Within DFT (PBEsol), a neutral vacant carbon site (next to 4 Hf and 2 Ta) in tetragonal HfTaC$_{2}$ (P4/mmm, tetragonal) (32 atoms/cell) is found to have a D(E) averaged from about 0.4 eV below to about 0.4 eV above E$_{F}$ of 0.261 states/eV per atom.
Au (Fm-3m) was studied in PBE+D3 (remark: doubtful), where its D(E) averaged from about 0.4 eV below to about 0.4 eV above E$_{F}$ equals 0.345 states/eV per atom.
orthorhombic WTi$_{3}$O$_{8}$ (Cmmm, orthorhombic) was studied in DFT (PBE) (remark: doubtful), where its D(E) averaged from about 0.4 eV below to about 0.4 eV above E$_{F}$ equals 0.497 states/eV per atom and its spin polarization near E$_{F}$ equals 16.89 %.
Within DFT (LDA), a neutral vacant carbon site (site 6 of 8) in trigonal TiMo$_{2}$SiC$_{4}$ (P3m1, trigonal) (48 atoms/cell) is found to have a D(E) averaged from about 0.4 eV below to about 0.4 eV above E$_{F}$ of 0.498 states/eV per atom.
Within r²SCAN+rVV10, an arsenic atom occupying a tellurium lattice site (site 3 of 4) in orthorhombic tungsten(IV) telluride (WTe$_{2}$) (Pmn2$_{1}$, orthorhombic) (on 1 of 16 sublattice sites) is found to have a D(E) averaged from about 0.4 eV below to about 0.4 eV above E$_{F}$ of 0.258 states/eV per atom.
Within PBE+D3(BJ), a neutral vacant molybdenum site in trigonal TaMoS$_{2}$Se$_{2}$ (P3m1, trigonal) (24 atoms/cell) is found to have a D(E) averaged from about 0.4 eV below to about 0.4 eV above E$_{F}$ of 0.650 states/eV per atom.
Within DFT (PBE), tetragonal SrHfRu$_{2}$Si$_{2}$ (P4mm, tetragonal) is found to have a D(E) averaged from about 0.4 eV below to about 0.4 eV above E$_{F}$ of 0.659 states/eV per atom.
A neutral Au vacancy (next to 7 In and 1 Sn) in Au2In3Sn (R3m) (24-atom cell) was studied in DFT (PBEsol), where its D(E) averaged from about 0.4 eV below to about 0.4 eV above E$_{F}$ equals 0.366 states/eV per atom.
Within DFT (PBEsol), Hf substituting for Zr in Zr2N (P42/mnm) (1 in 16) is found to have a D(E) averaged from about 0.4 eV below to about 0.4 eV above E$_{F}$ of 0.505 states/eV per atom.
Within DFT (LDA), orthorhombic Ni$_{2}$CuIn$_{3}$ (Cmmm, orthorhombic) (remark: doubtful: the average over energy may be far from the value at the Fermi level itself, and can even change the other way) is found to have a D(E) averaged from about 0.4 eV below to about 0.4 eV above E$_{F}$ of 0.430 states/eV per atom.
Within DFT (PBE), trigonal Au$_{5}$CuSn$_{6}$ (P-3m1, trigonal) is found to have a D(E) averaged from about 0.4 eV below to about 0.4 eV above E$_{F}$ of 0.357 states/eV per atom.
monoclinic ordered Si$_{3}$Ge$_{0.5}$Sn$_{1.5}$C (Cm, monoclinic) was studied in DFT (PBEsol) (remark: doubtful), where its D(E) averaged from about 0.4 eV below to about 0.4 eV above E$_{F}$ equals 0.293 states/eV per atom.
F substituting for B in Ti2ReB2 (P4/mbm) (25% F) was studied in DFT (LDA), where its D(E) averaged from about 0.4 eV below to about 0.4 eV above E$_{F}$ equals 0.320 states/eV per atom.
Within AM05, trigonal ordered Sn$_{0.25}$Ge$_{0.625}$Si$_{0.125}$ (P3m1, trigonal) is found to have a D(E) averaged from about 0.4 eV below to about 0.4 eV above E$_{F}$ of 0.101 states/eV per atom.
Within revPBE, P substituting for As in tetragonal BaFe2As2 (I4/mmm) (25% P) (remark: doubtful) is found to have a D(E) averaged from about 0.4 eV below to about 0.4 eV above E$_{F}$ of 0.732 states/eV per atom.
Within GFN1-xTB (tight binding), a titanium atom occupying a zirconium lattice site in hexagonal ZrMoS$_{4}$ (P-6m2, hexagonal) (on 1 of 4 sublattice sites) (remark: doubtful: it relaxed to a cell whose proportions differ from the given one's by over 8%) is found to have a D(E) averaged from about 0.4 eV below to about 0.4 eV above E$_{F}$ of 0.364 states/eV per atom.
V2NbB3 (P-3m1) was studied in RPBE, where its D(E) averaged from about 0.4 eV below to about 0.4 eV above E$_{F}$ equals 0.281 states/eV per atom.
An oxygen atom occupying a carbon lattice site in hafnium indium carbide MAX phase (on 1 of 8 sublattice sites) was studied in DFT (r2SCAN), where its D(E) averaged from about 0.4 eV below to about 0.4 eV above E$_{F}$ equals 0.266 states/eV per atom.
Within DFT (PBEsol), BaNbS3 (P63/mmc) (remark: doubtful) is found to have a D(E) averaged from about 0.4 eV below to about 0.4 eV above E$_{F}$ of 0.289 states/eV per atom.
Within rSCAN, a gallium atom occupying a germanium lattice site in A15 triniobium germanide (dopant: Ga, 25%) is found to have a D(E) averaged from about 0.4 eV below to about 0.4 eV above E$_{F}$ of 1.092 states/eV per atom.
Within DFT (PBE), a gold atom occupying a silver lattice site (site 1 of 2) in orthorhombic Ag$_{3}$Cu$_{3}$Sn$_{2}$ (Pmm2, orthorhombic) (dopant: Au, 16.7%) is found to have a D(E) averaged from about 0.4 eV below to about 0.4 eV above E$_{F}$ of 0.276 states/eV per atom.
Within AM05, Pt2Al3 (P-3m1) is found to have a D(E) averaged from about 0.4 eV below to about 0.4 eV above E$_{F}$ of 0.189 states/eV per atom.
orthorhombic ordered RuP$_{0.5}$Sb$_{0.5}$ (Pmn2$_{1}$, orthorhombic) was studied in DFT (PBE), where its D(E) averaged from about 0.4 eV below to about 0.4 eV above E$_{F}$ equals 0.584 states/eV per atom.
cubic Fe$_{3}$Cu (Pm-3m, cubic) was studied in DFT (PBE), where its D(E) averaged from about 0.4 eV below to about 0.4 eV above E$_{F}$ equals 0.979 states/eV per atom, its spin polarization near E$_{F}$ equals 6.75 % and its maximum site-projected spin moment equals 2.000 μB.
Within DFT (PBE), P substituting for N in HfMoCN (P3m1) (1 in 9) is found to have a D(E) averaged from about 0.4 eV below to about 0.4 eV above E$_{F}$ of 0.379 states/eV per atom.
Within DFT (PBE), hexagonal Li$_{5}$Zn (P-62m, hexagonal) is found to have a D(E) averaged from about 0.4 eV below to about 0.4 eV above E$_{F}$ of 0.411 states/eV per atom, an arithmetic mean of the Voigt and Reuss shear moduli of 8.72 GPa, a Hill-averaged Young's modulus of 22.82 GPa, a highest Gamma-point phonon wavenumber of the calculated cell of 369.2 cm⁻¹, an intraband plasma frequency ω$_{p}$ (isotropic average) of 5.779 eV and a Drude ħω_p (ab-plane component) of 5.448 eV.
Within r²SCAN+rVV10, a neutral vacant selenium site (site 2 of 2) in monoclinic Pt$_{3}$TeS$_{3}$Se$_{2}$ (Cm, monoclinic) (27 atoms/cell) is found to have a D(E) averaged from about 0.4 eV below to about 0.4 eV above E$_{F}$ of 0.265 states/eV per atom.
Within vdW-DF-C09, orthorhombic ordered Hf$_{0.5}$Zr$_{0.5}$Si$_{2}$ (Pmma, orthorhombic) is found to have a D(E) averaged from about 0.4 eV below to about 0.4 eV above E$_{F}$ of 0.248 states/eV per atom.
Within DFT (PBE), orthorhombic ZrTi$_{2}$Ta$_{2}$N$_{5}$ (Immm, orthorhombic) is found to have a D(E) averaged from about 0.4 eV below to about 0.4 eV above E$_{F}$ of 0.453 states/eV per atom.
Within DFT (PBE), neutral antisite tantalum on the ruthenium sublattice (next to 2 Nb and 6 Ti) in tetragonal ordered Ti$_{2}$Ta$_{0.5}$Nb$_{0.5}$Ru$_{3}$ (I4mm, tetragonal) (24 atoms/cell) is found to have a D(E) averaged from about 0.4 eV below to about 0.4 eV above E$_{F}$ of 0.460 states/eV per atom.
La9Pd2Pt4 (P1) was studied in DFT (r2SCAN), where its D(E) averaged from about 0.4 eV below to about 0.4 eV above E$_{F}$ equals 0.936 states/eV per atom and its E$_{mix}$ (ref. La$_{3}$Pt$_{2}$ and La$_{3}$Pd$_{2}$, both R-3) equals -2.277 meV atom⁻¹.
Within rev-vdW-DF2, a neutral vacant selenium site in 1T-platinum(IV) selenide (P-3m1, trigonal) (27 atoms/cell) is found to have a D(E) averaged from about 0.4 eV below to about 0.4 eV above E$_{F}$ of 0.319 states/eV per atom.